| formula | case | method | remark | minimum bond distance r_min(Ir–Ir) [Å] | maximum Ir–Ir bond length [Å] | d(Ir–Br_ads) [Å] |
|---|---|---|---|---|---|---|
| adsorbate-free Ir(111) | surface Ir atom (bonded to 9 Ir, and to Br of the adsorbate; 0.1 Å above the adsorbate-free surface's top heavy atom) beside intact adsorbed HBr, surface coverage 0.98 nm⁻² | r2SCAN+rVV10 | at best metastable, as a reacted form is lower | 2.71 | 2.74 | 2.65 |